Q: What does DFT (r2SCAN) give for NbMoC in Fdd2, No. 43?
A: The C_abs/V of a small sphere in water (400–700 nm) is 11 μm²/μm³ and the C_abs/V of a small sphere in water (700–1350 nm) is 4.8 μm²/μm³.

Task: estimate the r2SCAN+rVV10 result for CsPaPt₂Sb₂ in P3̄m1, No. 164.
Answer: C_abs/V of a small sphere in water (400–700 nm) 13 μm²/μm³ and C_abs/V of a small sphere in water (700–1350 nm) 4.8 μm²/μm³